Simulation summary

r²SCAN+rVV10 predicts that rhombohedral Gd1 I1 in No. 166 has a Bader partial charge averaged over Gd sites of 0.68 e and a Bader partial charge averaged over I sites of -0.68 e.